Computed values

Within r2SCAN molecular dynamics, the recoil ejection of HfF4 from the surface of reconstructed m-HfO₂(001) (initially bare) with 11.4 per nm² of O→2 F substitutions (kick along the outward surface normal applied to HfF₄ as a unit, bridging ligands included, 2 Hf-O, 1 Hf-F and 4 F-Hf surface bonds, Hf 1.22 Å beneath the topmost atom, 1.06 nm² supercell, T = 0 K) (remark: not checked against measurements; may be off, as the trajectory didn't conserve energy well; the threshold for a recoil of one of its atoms alone could be quite different) is found to have a threshold recoil energy of 18.6 eV and a ratio of the threshold recoil energy to the frozen-atom removal energy of 1.39.
Within r2SCAN molecular dynamics, the recoil ejection of O from the surface of clean Al(110) + 1.1 O/nm² (O recoil perpendicular to and away from the surface, outermost site, 3 O–Al surface bonds, cell area 0.90 nm², 0 K) (remark: this method missed its lab check on differences between elements' cohesive energies) is found to have a threshold recoil energy of 8.84 eV and a ratio of the threshold recoil energy to the frozen-atom removal energy of 1.25.